transition-state theory on ωB97M-V//r2SCAN+rVV10 gives the reaction O-H* + O-GaEt2* → (O)2GaEt* + C2H6 (later ligand exchange; following O-H* + GaEt3 → O-GaEt2* + C2H6; the grafted Ga is bonded to two O of the surface) on amorphous InGaZnO4 surface with an OH density of 6.9 nm⁻² (A = 1.16 nm² per surface cell) (remark: r2SCAN+rVV10 missed its lab check on barriers; a higher saddle may lie on the way; a lower path may exist; one patch of a glass that a learned potential made) a common logarithm of the reaction rate constant over the barrier (s⁻¹) at T = 100 °C of -12.6, a common logarithm of the reaction rate constant over the barrier (s⁻¹) at T = 200 °C of -7.4, a common logarithm of the reaction rate constant over the barrier (s⁻¹) at T = 300 °C of -4.0 and a common logarithm of the reaction rate constant over the barrier (s⁻¹) at T = 400 °C of -1.7.

transition-state theory on rev-vdW-DF2//r2SCAN+rVV10 predicts that the etch step CH3Cl(g) → CH3 (on 3 W) + Cl (on 3 W) (CH3Cl breaking its C-Cl bond) on adsorbate-free WC(0001) ending in a top layer of W (surface area of 0.88 nm² per cell) (remark: not checked against measurements) has a log10 k_ads→TS (s⁻¹) at 25 °C, adsorbed state as reactant of 10.4 and a log10 k_ads→TS (s⁻¹) at 250 °C, adsorbed state as reactant of 11.6.

transition-state theory on ωB97M-V//r2SCAN+rVV10 gives the reaction O-H* + O-Y(C5H5)2* → (O)2Y(C5H5)* + CpH (later ligand exchange; following O-H* + YCp3 → O-Y(C5H5)2* + CpH; the grafted Y is bonded to one O and one OH of the surface) on hydroxylated bixbyite Y2O3(111), with 3.1 bridging OH per nm² (1.94 nm² cell) (remark: r2SCAN+rVV10 missed its lab check on barriers) a common logarithm of the reaction rate constant over the barrier (s⁻¹) at T = 100 °C of -14.0, a common logarithm of the reaction rate constant over the barrier (s⁻¹) at T = 200 °C of -8.3, a common logarithm of the reaction rate constant over the barrier (s⁻¹) at T = 300 °C of -4.6 and a common logarithm of the reaction rate constant over the barrier (s⁻¹) at T = 400 °C of -2.0.

transition-state theory on HSE06-D3(BJ)//r2SCAN+rVV10 gives the reaction N-SiI3* + NH3 → N-SiI2(NH2)* + HI (co-reactant's ligand exchange; following N-H* + SiI4 → N-SiI3* + HI; the grafted Si is bonded to one NH of the surface) on NH2/NH-terminated β-Si3N4(0001) (6.0 and 6.0 nm⁻², respectively) (in-plane supercell area of 1.50 nm²) (remark: r2SCAN+rVV10 missed its lab check on barriers; this method's largest rise lies between other states) a log10 surface reaction rate constant (s⁻¹, from the adsorbed state, 100 °C) of 6.1, a log10 surface reaction rate constant (s⁻¹, from the adsorbed state, 200 °C) of 7.5, a log10 surface reaction rate constant (s⁻¹, from the adsorbed state, 300 °C) of 8.5 and a log10 surface reaction rate constant (s⁻¹, from the adsorbed state, 400 °C) of 9.1.

transition-state theory on RPBE//r2SCAN+rVV10 predicts that the reaction AsH2C(CH3)3(g) → AsHC(CH3)3* + H* (dissociative adsorption; AsHC(CH3)3 goes to the Ga atom and H to the P atom) at the two atoms of one dimer (bare Ga and bare P) on clean GaP(001)-2×4 with mixed dimers (2.36 nm² cell) (remark: r2SCAN+rVV10 missed its lab check on barriers) has a log10 surface reaction rate constant (s⁻¹, from the adsorbed state, 400 °C) of 7.7.

transition-state theory on HSE06-D3(BJ)//r2SCAN+rVV10 with a ωB97M-V cluster correction predicts that the etch step (*Ge)(*GeH)(*Si)Si(OH) + H2O(g) → (*Ge)(*Si)Si(OH)2 + *GeH2 (H2O breaking the Si-Ge dimer bond) on Si0.5Ge0.5(100)-(2×1):H (one H per dimer atom) (reacting Si initially bonded to O (1.66 Å), Si (2.36 Å), Ge (2.40 Å) and Ge (2.46 Å), breaking the 2.46 Å bond, cell area 1.22 nm²) (remark: r2SCAN+rVV10 missed its lab check on barriers; one random arrangement of the alloy) has a log10 of the elementary-step rate constant in s⁻¹ from the adsorbed state at T = 25 °C of -8.5 and a log10 of the elementary-step rate constant in s⁻¹ from the adsorbed state at T = 250 °C of 0.3.

transition-state theory on r2SCAN+rVV10 gives the reaction O-InMe2* + H → O-InMe* + CH4 (ligand's removal by a hydrogen atom; following O-H* + InMe3 → O-InMe2* + CH4; the grafted In is bonded to one O and one OH of the surface) on OH-terminated α-cristobalite SiO2(101) with 4.9 OH nm⁻² as single silanols (in-plane supercell area of 1.63 nm²) (remark: not checked against measurements; a lower path may exist; an electron probably moves, or a bond changes, on adsorption; the surface has already gained unpaired spins) a log10 surface reaction rate constant (s⁻¹, from the adsorbed state, 100 °C) of 10.9, a log10 surface reaction rate constant (s⁻¹, from the adsorbed state, 200 °C) of 11.2, a log10 surface reaction rate constant (s⁻¹, from the adsorbed state, 300 °C) of 11.4 and a log10 surface reaction rate constant (s⁻¹, from the adsorbed state, 400 °C) of 11.5.

transition-state theory on HSE06-D3(BJ)//r2SCAN+rVV10 gives the reaction O-AlMe(OiPr)* + H2O → O-Al(OH)(OiPr)* + CH4 (co-reactant's ligand exchange; following O-H* + AlMe2(OiPr) → O-AlMe(OiPr)* + CH4; the grafted Al is bonded to two O and one OH of the surface) on hydroxylated monoclinic HfO2(001), with 7.6 bridging OH per nm² (1.06 nm² cell) (remark: r2SCAN+rVV10 missed its lab check on barriers; the barrier may be largely the molecule's release from another site) a log10 surface reaction rate constant (s⁻¹, from the adsorbed state, 400 °C) of 5.4.

transition-state theory on rev-vdW-DF2//r2SCAN+rVV10 gives the reaction F* + H* → HF(g) (recombinative desorption) at neighbouring atoms of two dimers in one row (Ge-F and Sn-H) on otherwise H-covered Ge(001)-2×1 (2.56 nm² cell) (remark: r2SCAN+rVV10 missed its lab check on barriers) a common logarithm of the reaction rate constant over the barrier (s⁻¹) at T = 300 °C of 2.0, a common logarithm of the reaction rate constant over the barrier (s⁻¹) at T = 400 °C of 3.6 and a common logarithm of the reaction rate constant over the barrier (s⁻¹) at T = 500 °C of 4.8.

transition-state theory on rev-vdW-DF2//r2SCAN+rVV10 gives the reaction C5H5* + H* → CpH (ligand's removal by adsorbed hydrogen; following CpH → C5H5* + H*) on clean Pt(111) (A = 1.07 nm² per surface cell) (remark: not checked against measurements; its electronic state is in doubt; the products lie above the transition state) a common logarithm of the reaction rate constant over the barrier (s⁻¹) at T = 100 °C of 2.3, a common logarithm of the reaction rate constant over the barrier (s⁻¹) at T = 200 °C of 4.6, a common logarithm of the reaction rate constant over the barrier (s⁻¹) at T = 300 °C of 6.1 and a common logarithm of the reaction rate constant over the barrier (s⁻¹) at T = 400 °C of 7.1.

transition-state theory on r2SCAN+rVV10 predicts that the reaction Ga(C2H5)2* → GaC2H5* + H* + C2H4(g) (β-hydride elimination; the group's β H atom goes to a surface Ge atom that is three or more bonds from its site) at the two atoms of one dimer (Ge-Ga(C2H5)2 and Ge-H) on otherwise uncovered germanium (001) surface with 2×1 periodicity (A = 2.56 nm² per surface cell) (remark: not checked against measurements; the surface rearranged as it relaxed) has a common logarithm of the reaction rate constant over the barrier (s⁻¹) at T = 300 °C of 6.4, a common logarithm of the reaction rate constant over the barrier (s⁻¹) at T = 400 °C of 7.3 and a common logarithm of the reaction rate constant over the barrier (s⁻¹) at T = 500 °C of 8.0.

transition-state theory on r2SCAN+rVV10 gives the reaction N-H* + InMe3 → N-InMe2* + CH4 (first ligand exchange) on θ-TaN(0001), with a full layer of NH in the places of the next N (0.89 nm² cell) (remark: this method missed its lab check on barriers; a structure isn't fully relaxed; its electronic state is in doubt) a log10 k_ads→TS (k in s⁻¹) at 100 °C of 2.2, a log10 k_ads→TS (k in s⁻¹) at 200 °C of 4.4, a log10 k_ads→TS (k in s⁻¹) at 300 °C of 5.9 and a log10 k_ads→TS (k in s⁻¹) at 400 °C of 6.9.

transition-state theory on HSE06-D3(BJ)//r2SCAN+rVV10 gives the reaction C2H5* + H* → C2H6(g) (recombinative desorption) at two top atoms that face each other across a trough (In-C2H5 and As-H) on otherwise adsorbate-free InAs(110) surface (A = 1.57 nm² per surface cell) (remark: r2SCAN+rVV10 missed its lab check on barriers) a common logarithm of the reaction rate constant over the barrier (s⁻¹) at T = 400 °C of 5.9, a common logarithm of the reaction rate constant over the barrier (s⁻¹) at T = 550 °C of 7.1 and a common logarithm of the reaction rate constant over the barrier (s⁻¹) at T = 700 °C of 7.9.

transition-state theory on rev-vdW-DF2//r2SCAN+rVV10 gives the etch step *Ni + *Cl → NiCl(g) (the Ni is an adatom, and takes Cl from the terrace) on Ni(111) with 1.2×10¹⁴ Cl/cm² on its terrace (surface area of 0.83 nm² per cell) (remark: not checked against measurements; a higher saddle may lie on the way; the products lie above the transition state) a log10(k [s⁻¹]) of the activated step at 25 °C of 9.2, a log10(k [s⁻¹]) of the activated step at 250 °C of 10.6 and a log10(k [s⁻¹]) of the activated step at 600 °C of 11.4.

transition-state theory on rev-vdW-DF2//r2SCAN+rVV10 gives the ligand transfer F* + AlCl2(CH3) → Cl* + AlFCl(CH3), which hands Cl to a top Sn atom (originally bonded to 6 F) on SnF4(001) slab (surface area of 1.65 nm² per cell) (remark: r2SCAN+rVV10 missed its lab check on barriers; a higher saddle may lie on the way; the products lie above the transition state) a log10 k_ads→TS (s⁻¹) at 150 °C, adsorbed state as reactant of 8.3, a log10 k_ads→TS (s⁻¹) at 250 °C, adsorbed state as reactant of 9.1 and a log10 k_ads→TS (s⁻¹) at 350 °C, adsorbed state as reactant of 9.7.

transition-state theory on HSE06-D3(BJ)//r2SCAN+rVV10 predicts that the reaction O-H* + O-TiCl3* → (O)2TiCl2* + HCl (later ligand exchange; following O-H* + TiCl4 → O-TiCl3* + HCl; the grafted Ti is bonded to two O and one OH of the surface) on amorphous Ta2O5 surface with an OH density of 4.7 nm⁻² (A = 1.27 nm² per surface cell) (remark: r2SCAN+rVV10 missed its lab check on barriers; may be largely strain; one patch of a glass that a learned potential made) has a common logarithm of the reaction rate constant over the barrier (s⁻¹) at T = 100 °C of 2.9, a common logarithm of the reaction rate constant over the barrier (s⁻¹) at T = 200 °C of 5.0, a common logarithm of the reaction rate constant over the barrier (s⁻¹) at T = 300 °C of 6.3 and a common logarithm of the reaction rate constant over the barrier (s⁻¹) at T = 400 °C of 7.2.